Calculated properties

compound & space group & case & theory & remark & result & expt. \\
\hline
Pd1 Sr2 & I4/mmm, #139 & - & HSE & - & elastic constant C$_{44}$ 8.99 GPa; ν (Hill average) 0.272; v$_L$ (polycrystal) 2.974 km s⁻¹; polycrystalline shear wave velocity 1.665 km s⁻¹; Debye temperature derived from elastic moduli 167.7 K & - \\
Pb2Hg2Zn3Te7 & R3m & - & r²SCAN & - & atomic volume 35.3 Å^3/atom & - \\
Ti6Al2O & P-3m1 & - & LDA & - & computed E$_{gap}$ 0.00 eV & - \\
Au1 C2 Ga1 Ti4 & P$\bar{6}$m2, #187 & - & GGA-PBEsol & - & bulk elastic modulus 163 GPa & - \\
Ag1 Ga1 Ta1 & P4/nmm, #129 & cell parameters taken from VAgGa & r²SCAN & - & avg. NN distance r$_{NN}$ 2.673 angstrom; mean Ta-site bond distance (CN = 9) 2.726 angstrom & - \\
Ge1 Sb1 Se3 & R$\bar{3}$, #148 & - & LDA & without LO-TO splitting & highest-frequency Γ mode without LO–TO splitting 314 cm^-1 & - \\
Ga1 Hf1 Pt2 & P6$_3$/mmc, #194 & under biaxial strain of +1.5% in the (11$\bar{2}$0) plane, other dimensions fixed & HSE & without LO-TO splitting & highest-frequency Γ mode without LO–TO splitting 217 cm^-1 & - \\
Bi1 Na2 Se1 Te3 Y1 & Pm, #6 & biaxial ε$_∥$ = +1%, (010) plane & r²SCAN & - & lowest optical-branch frequency at the BZ center (negative for an imaginary mode) 46.43 cm^-1; direction-averaged optical dielectric constant 8.114; static refractive index n(0) averaged over directions 2.848 & - \\
ordered InP$_{0.2}$As$_{0.6}$Sb$_{0.2}$ & R3m, #160 & - & r²SCAN & - & enthalpy of formation -0.33 eV/atom & - \\
wolframite-type ScTaO$_4$ & P2/c, #13 & uniaxial strain ∥ [010]: -1% & HSE12s+SOC & - & atomic volume 11.4 Å^3/atom & - \\
Ba1 Ga2 Pt1 Zn1 & I$\bar{4}$m2, #119 & - & PET-MAD-S 1.6 (machine-learned potential) & - & lowest optical-branch frequency at the BZ center (negative for an imaginary mode) 36.94 cm^-1 & - \\
Au1 Ba1 Na1 Se2 & P2/c, #13 & - & DSH & - & computed E$_{gap}$ 3.48 eV & - \\
Fe2Al3 & P-3m1 & - & LDA & - & atomic volume 13.5 Å^3/atom & - \\
Ga1 Y2 Zn1 & Amm2, #38 & - & r²SCAN & - & computed E$_{gap}$ 0.00 eV & - \\
2H delafossite AgAlO$_2$ & - & sheared by +3.38% between the [11$\bar{2}$0] and [0001] axes & PBEsol on HSE06 bands + spin-orbit coupling & - & direction-averaged μ$_e$ at room temperature 100.7 cm2/V·s & - \\
ordered Mg$_{0.4}$Hg$_{0.4}$Zn$_{0.2}$S & R3m, #160 & biaxial ε$_∥$ = -0.75%, (11$\bar{2}$0) plane & MACE-MPA-0 (machine-learned potential) & - & lowest optical-branch frequency at the BZ center (negative for an imaginary mode) 22.18 cm^-1 & - \\
Hg1 Pb2 Se1 Te2 & P1, #1 & - & GGA-PBEsol & - & enthalpy of formation -0.28 eV/atom & - \\
Ge2 Hf1 La1 Pt2 & P$\bar{3}$m1, #164 & - & GGA-PBEsol & - & mean density of states in a window of roughly ±0.2 eV centred on E$_F$ 0.465 states/eV per atom; Voigt–Reuss–Hill shear modulus 54.74 GPa; Young's modulus E in the Hill approximation 144.2 GPa; elastic constant C$_{11}$ 254.4 GPa; elastic constant C$_{12}$ 119.9 GPa; elastic constant C$_{13}$ 81.93 GPa & - \\
CoSi & Pnma & -2.4% biaxial strain in the (001) plane & SG4 & - & mean density of states in a window of roughly ±0.2 eV centred on E$_F$ 0.497 states/eV per atom; strain energy 15.05 meV per atom; ⟨σ$_∥$⟩ (tension positive) -9.247 GPa & - \\
Cs2 O6 Os1 Sr1 & Fm$\bar{3}$m, #225 & - & GGA-PBEsol & doubtful & ε(0) 15.2 & - \\
Be1 Mg3 Se2 Te2 & Pmm2, #25 & - & HSE12s & - & computed E$_{gap}$ 2.91 eV & - \\
Cd1 Cu2 Ge1 S2 Se2 & Fmm2, #42 & - & GGA-PBEsol & - & computed direct band gap 0.158 eV & - \\
Hf1 Se6 Sn2 & R$\bar{3}$, #148 & uniaxial strain ∥ [11$\bar{2}$0]: +1.2% & r²SCAN+D3(BJ) & - & strain energy 1.055 meV per atom; uniaxial stress σ (positive in tension) 1.069 GPa & - \\
Ag1 Ga3 & P4/mmm, #123 & - & TM & - & enthalpy of formation 0.02 eV/atom & - \\
Cu1 Y3 Zn2 & P$\bar{3}$m1, #164 & cell parameters taken from Y$_3$AuZn$_2$ & WC & - & mean density of states in a window of roughly ±0.2 eV centred on E$_F$ 1.041 states/eV per atom & - \\
ordered Cd$_{0.25}$Zn$_{0.75}$Se & R3m, #160 & under biaxial strain of +2.4% in the (11$\bar{2}$0) plane, other dimensions fixed & r²SCAN & - & strain energy 11.86 meV per atom; ⟨σ$_∥$⟩ (tension positive) 3.107 GPa & - \\
Ag2 Ge1 S2 Te2 Zn1 & Fmm2, #42 & - & r²SCAN0+SOC & - & atomic volume 25.7 Å^3/atom & - \\
Br1 Te1 Tl3 & C2/m, #12 & biaxial ε$_∥$ = -3%, (100) plane & r²SCAN & - & atomic volume 36.3 Å^3/atom & - \\
PdO2 & P63mc & - & M06-SX & - & computed direct band gap 3.429 eV & - \\
beta-Si$_3$N$_4$ & - & - & mBJ & - & computed E$_{gap}$ 5.81 eV & Si3N4 (amorphous): band gap = 5.0 eV (approximate value) \\
Cd2 Hg1 S2 Te1 & P3m1, #156 & - & HSE & - & bulk elastic modulus 50 GPa & - \\
Cl6 Na1 Rb1 Te1 & P312, #149 & uniaxial strain ∥ [1$\bar{1}$00]: -1.2% & r²SCAN & - & avg. transverse strain ε$_T$ 0.522 % & - \\